DFT results

| Formula | Theory | Energy change from the start [eV] |
|---|---|---|
| Si: silicon with 3 N added, in charge state −1, structure c50244 | PBEsol | -3.61 |
| SiO2: α-quartz with 1 Al, 1 C and 3 H added, and 2 Si removed, in charge state −1, structure dd10b0 | DFT-r2SCAN | -0.33 |
| HfO2: monoclinic HfO2 with 2 Al added, and 2 Hf and 1 O removed, structure 246b14 | PBEsol | -0.79 |
| GaN: GaN with 1 C, 1 Mg and 1 H added, and 1 Ga and 2 N removed, structure 55bd2a | PBEsol | -1.23 |